Simulation summary

Formula, Space group, Case, Theory, Result
K2VBr6, "C2/m, no. 12", -, TASK, magnetic moment 0.11 μB per atom
(100)-oriented CaAg3In surface, "I4mm, no. 107", t_film = 8.2 Å, rev-vdW-DF2, work function 3.88 eV
ordered Ba0.25Sr0.75O2, "Immm, no. 71", -, PBEsol, harmonic mean of the directional hole effective masses 2.458 m0; highest Gamma-point phonon wavenumber of the calculated cell 934.5 cm-1
(010)-oriented Sr6GeN2 surface, "C2/m, no. 12", t_film = 7.9 Å, PBEsol, specific surface energy 0.46 J/m^2